Simulation summary

When Hf7N2O11 (No. 1) is calculated with HSE06, the computed Eg^dir is 5.12 eV.